tetragonal Zn4FeSc5 in P4/mmm was studied in r²SCAN (remark: without LO-TO splitting), where its highest phonon wavenumber at q = 0 (without LO–TO splitting) equals 301 1/cm.

Within SevenNet-l3i5 (machine-learned potential), RbAlO2 in I-42d (remark: without LO-TO splitting) is found to have a highest phonon wavenumber at q = 0 (without LO–TO splitting) of 849 1/cm.